At the PW91 level, TaVO5 [Pmc21] shows an energy of formation of -2.61 eV/atom.
According to DFT-LDA, 4H-SiC has an energy of formation of -0.26 eV/atom. Measurements on SiC (P63mc) find a formation enthalpy of -66.6 kJ/mol (4H).
At the PET-OMat-S (machine-learned potential) level, 2H-GaP shows an energy of formation of -0.42 eV/atom. Measurements on GaP (F-43m) find a formation enthalpy of -101 kJ/mol.
At the PET-OMAD-S (machine-learned potential) level, Sn4S5Se3 [Cm] (50% unlike-species pairs, Cm ordering) (remark: doubtful: it includes the strain energy of another functional's geometry) shows an energy of formation of -0.40 eV/atom.
At the DFT (PBE) level, Rb2ClBr [P4mm] shows an energy of formation of -1.86 eV/atom.
At the rev-vdW-DF2 level, MgCuO2 [P4mm] shows an energy of formation of -1.52 eV/atom.
According to DFT (PBEsol), InGaPAs [Pm] has an energy of formation of -0.25 eV/atom.
According to DFT (PBEsol), PbTe [Pm-3m] has an energy of formation of -0.19 eV/atom. Experimentally, PbTe (Fm-3m) has a formation enthalpy of -70.3 kJ/mol.
At the DFT (PBEsol) level, MoGeO4 [Cmmm] (remark: doubtful: it includes the strain energy of another functional's geometry) shows an energy of formation of -1.79 eV/atom.
According to DFT (PBEsol), AlSc4InN6 [C2/m] has an energy of formation of -1.52 eV/atom.
At the SevenNet-0 (machine-learned potential) level, SbIn3O6 [R3] shows an energy of formation of -1.47 eV/atom.
At the DFT (PBE) level, BC2N [Pmm2] (remark: doubtful: it includes the strain energy of another functional's geometry) shows an energy of formation of -0.16 eV/atom.
At the r2SCAN meta-GGA level, ω-WB2 shows an energy of formation of -0.32 eV/atom.
According to DFT (PBEsol), Fe4TeSeO12 [Cmmm] has an energy of formation of -1.12 eV/atom.
According to DFT (PBEsol), ZrSiC2 [R3m] has an energy of formation of 0.03 eV/atom.
At the rVV10 level, NbSi2C3 [P3m1] shows an energy of formation of 0.48 eV/atom.
According to DFT (PBEsol), Co3Ni2 [C2/m] has an energy of formation of 0.00 eV/atom.
According to DFT (PBE), Zn2STe [P3m1] has an energy of formation of -0.46 eV/atom.
At the PBE+D3(BJ) level, NaCuInS3 [Imm2] (remark: doubtful: it includes the strain energy of another functional's geometry) shows an energy of formation of -0.48 eV/atom.
At the r²SCAN+rVV10 level, VSnSe4 [P-3m1] (remark: doubtful: it includes the strain energy of another functional's geometry) shows an energy of formation of -0.58 eV/atom.
At the rev-vdW-DF2 level, PbO-type FeTe shows an energy of formation of -0.04 eV/atom.
According to DFT (PBEsol), Sc4AlN5 [I4/mmm] has an energy of formation of -1.88 eV/atom.
At the r2SCAN meta-GGA level, NiAs-type CrTe (magnetic ordering: ferromagnetic) (remark: doubtful: it includes the strain energy of another functional's geometry) shows an energy of formation of -0.33 eV/atom.
According to r2SCAN meta-GGA, KNaFeF4 [Amm2] (remark: doubtful: it includes the strain energy of another functional's geometry) has an energy of formation of -2.68 eV/atom.